[transition-state theory on HSE06-D3(BJ)//r2SCAN+rVV10] amorphous SiO2 with 4.1 OH per 100 Å² of surface, reaction O-H* + HfCp(NMe2)3 → O-Hf(C5H5)(NMe2)2* + HNMe2 (HfCp(NMe2)3 = (cyclopentadienyl)tris(dimethylamido)hafnium) at a full inhibitor layer of trimethoxy(phenyl)silane (bound by SiPh(OMe)3 + H* → SiC8H11O2* + CH4O; 2.1 per nm²), less one molecule per cell,, 1.45 nm² cell, gas at 10 Pa (remark: not checked against measurements; one patch of a glass that a learned potential made; the reference layer relaxed to a lower form; the slab has a lower form; with estimated vibrations): activation energy for reaction out of the adsorbed state from the Arrhenius equation at 250 °C = 0.30 eV, log10 of the first-order rate constant for reaction of the adsorbed species, in s⁻¹, at 250 °C = 9.0, decadic logarithm of the reverse reaction rate constant, k in s⁻¹, at 250 °C = 8.3, decadic logarithm of the reaction probability per incident molecule at 250 °C = -0.1